formula  symmetry  case  method  remark  ¹⁷⁷Hf A-tensor eigenvalue of smallest magnitude [MHz]  ¹⁷⁷Hf A-tensor eigenvalue of intermediate magnitude [MHz]  largest-magnitude principal value of the ¹⁷⁷Hf hyperfine tensor [MHz]
monoclinic hafnium(IV) oxide  P2$_1$/c, No. 14  complex of substitutional silicon on the hafnium site and substitutional niobium on the hafnium site (SiHf–NbHf), charge 0, spin 1/2, about C1 symmetry, nucleus: Hf with 7 O at 2.06 to 2.24 Å, 3.42 Å from the atom with the most spin  HSE  hardly checked against measurements for such a metal; the isotropic part lacks core polarization  19.0  20.0  20.5